First-principles data

Q: What does PBEsol give for In-doped wurtzite AlN with In on 8.33% of cation sites ((0001) film, -1% biaxial strain, one Al44In4N48 SQS, single-domain) (remark: the same calculation in r2SCAN+rVV10 missed its lab check)?
A: The d33,f (clamped film, out-of-plane) is 3.54 pm/V.

Task: estimate the r2SCAN result for vacancy-compensated Ca-doped Pca2₁ ZrO2, Ca on 3.12% of cation sites and vacancies on 1.56% of O sites ((001) thin film under +2% epitaxial strain, equal biaxial, one Zr31CaO63 SQS supercell, single-domain, Cartesian 1 along the longest lattice vector of the polar cell, 3 along +P with fluorite as the zero of polarization) (remark: not checked against measurements).
Answer: d33,f (clamped film, out-of-plane) -5.90 pm/V